| Crystal | System | Theory | Remark | Thermodynamically stable charge state for all Fermi levels in the gap of amorphous In₂O₃ [e] |
|---|---|---|---|---|
| O vacancy with added H and F near the interface of amorphous HfO₂ on amorphous In₂O₃ | d_int = 0.0 Å (in a-HfO₂, from interface #1) | DFT-HSE06 | one site in one model; shallow levels aren't counted | 2 |